Calculated properties

1. amorphous InGaZnO4 (cooled at 3 K/ps), H atom (of a hydroxyl; nearest O at 0.992 and 1.79 Å; its O has Ga at 1.85 Å (which has 4 O), Ga at 2.14 Å (5 O)) at interstitial H (charge +1; as a hydroxyl; nearest metals Ga at 2.3 Å, Ga at 2.6 Å, In at 2.8 Å, In at 3.1 Å and In at 3.1 Å): r2SCAN (remark: such values missed their lab check, which had only other elements; a learned potential made the glass) ²H quadrupolar coupling constant (C_Q) 0.214 MHz, η (EFG) 0.09